Compound & System & Theory & Partial charge on Mg from IAO population analysis [e] & Partial charge of the coordinated SO$_4$ group in the intrinsic atomic orbital basis [e] & Average IAO charge per water ligand [e] & Most positive H atomic charge (IAO) [e] \\
\hline
[Mg(SO$_4$)(H$_2$O)$_5$](aq) & octahedral, singlet, ligand bound by 1 sulfuryl O; ligand, in any protonation state: sulfate & ωB97M-V/SMD//B3LYP-D4 with no outer waters & 1.65 & -1.75 & 0.02 & 0.434 \\